DFT results

TPSS predicts that cubic perovskite SrSnO3 (-2% uniaxial strain parallel to [111]) has a hole mass (harmonic mean over directions) of 0.987 m_e, an energy relative to the unstrained cell of 3.906 meV/atom and a uniaxial stress, positive in tension of -4.448 GPa.